Computed values

When orthorhombic HgO is calculated with HSE06+D3, the CBM effective mass is 1.32 m₀.
We ran LDA on monoclinic C6Cl2N2S4 (space group P21/c, No. 14) and found that its CBM effective mass is 1.70 m₀.
When hexagonal AlCLi (space group P63/mmc, No. 194) is calculated with r2SCAN, the CBM effective mass is 0.30 m₀.
When Sr3NiO4 (space group Pm-3m) is calculated with r2SCAN (remark: not the ground state; doubtful), the CBM effective mass is 1.35 m₀.
We ran HSEsol on monoclinic C4H9N7 (space group P21/m, No. 11) (under 2 GPa pressure) and found that its CBM effective mass is 1.65 m₀.
When monoclinic Cl4Ge2H2 (space group P21/c, No. 14) is calculated with HSE06+D3(BJ), the CBM effective mass is 1.97 m₀.
When Pb3O4 (space group Pbam) (at 3 GPa) is calculated with PBEsol, the CBM effective mass is 0.56 m₀.
We ran LDA on triclinic Al3As7Ga4 (space group P1, No. 1) and found that its CBM effective mass is 0.07 m₀.
When monoclinic AlLu2O6Sc (space group C2/m, No. 12) (under uniaxial strain of +3% in the [010] direction) is calculated with rev-vdW-DF2, the CBM effective mass is 0.58 m₀.
When triclinic C14H12O8S4 (space group P-1, No. 2) (under 1.5 GPa pressure) is calculated with r²SCAN+D4 (remark: doubtful), the CBM effective mass is 3.24 m₀.
When orthorhombic GaTe2Tl (space group Ama2, No. 40) is calculated with r2SCAN, the CBM effective mass is 0.38 m₀.
We ran LDA on monoclinic O3W (space group P21/c, No. 14) and found that its CBM effective mass is 0.47 m₀.
When orthorhombic BaO3Sr3 (space group Imm2, No. 44) (under biaxial strain of +1% in the (001) plane) is calculated with BEEF-vdW, the CBM effective mass is 0.30 m₀.
We ran GLLB-SC on beta-F2Kr (under 2 GPa pressure) (remark: doubtful) and found that its CBM effective mass is 1.48 m₀.
We ran PBEsol+D3(BJ) on Lu2CCl2 (space group R-3m) (at 3 GPa) and found that its CBM effective mass is 0.40 m₀.
When tetragonal BiGaPt2Zr2 (space group I-42d, No. 122) (under biaxial strain of +2% in the (110) plane) is calculated with PBEsol, the CBM effective mass is 0.79 m₀.
When tetragonal O10Sr4Zr3 (space group I4/mmm, No. 139) is calculated with SCAN, the CBM effective mass is 0.53 m₀.
When cubic BaBiNaO6Ti (space group F-43m, No. 216) (under biaxial strain of -0.5% in the (001) plane) is calculated with PBEsol (remark: doubtful), the CBM effective mass is 0.36 m₀.
When monoclinic C10H8N2 (space group P21/c, No. 14) is calculated with HSE06+D3(BJ), the CBM effective mass is 4.04 m₀.
We ran r2SCAN on orthorhombic CaSe3Zr (space group Pnma, No. 62) (constrained to the SrZrSe3 lattice) and found that its CBM effective mass is 0.62 m₀.
When rhombohedral In2O6PbSn (space group R-3, No. 148) is calculated with PBEsol, the CBM effective mass is 0.28 m₀.
When cubic H6Rb2Si (space group Fm-3m, No. 225) (under biaxial strain of -1% in the (111) plane) is calculated with r2SCAN, the CBM effective mass is 0.45 m₀.
When C10H24N2O4 (space group C2/m) is calculated with rVV10 (remark: doubtful), the CBM effective mass is 4.31 m₀.
We ran LDA on triclinic C6H5BrN2 (space group P-1, No. 2) (under 4 GPa pressure) (remark: doubtful) and found that its CBM effective mass is 1.73 m₀.
When monoclinic O4STe (space group C2/c, No. 15) (under 8 GPa pressure) is calculated with rev-vdW-DF2, the CBM effective mass is 0.82 m₀.
When tetragonal AgAlPbSe4 (space group I-4, No. 82) is calculated with SCAN+rVV10, the CBM effective mass is 0.15 m₀.
When tetragonal CdPb4S5 (space group I4/mmm, No. 139) is calculated with HSE06, the CBM effective mass is 0.26 m₀.
We ran r2SCAN on orthorhombic I3PbTl (space group Cmcm, No. 63) (under biaxial strain of +2.4% in the (001) plane) and found that its CBM effective mass is 0.40 m₀.
When triclinic C18H4Br4N4S4 (space group P-1, No. 2) is calculated with HSE06+D3(BJ) (remark: doubtful), the CBM effective mass is 1.31 m₀.
When tetragonal ordered In0.2Al0.8P0.2Sb0.8 (space group I-4, No. 82) (under 1 GPa pressure) is calculated with r2SCAN, the CBM effective mass is 0.31 m₀.
When orthorhombic N (space group Immm, No. 71) is calculated with r²SCAN+D3(BJ), the CBM effective mass is 1.92 m₀.
When tetragonal O4Os (space group I-42m, No. 121) is calculated with MVS, the CBM effective mass is 2.08 m₀.